Computed values

Calculations on Ag2 Mg1 Sc1 (#123) (on the lattice of MgYAg2) with SG4 yield a DOS near E$_{F}$ (about ±0.2 eV) of 0.623 states/eV per atom and an average Fermi velocity of 5.327 10⁵ m/s. With rMGGAC, we obtain for Ge2 Ir1 La1 Mg1 (#119) (+3.6% uniaxial strain along [001]) a DOS near E$_{F}$ (about ±0.2 eV) of 0.404 states/eV per atom.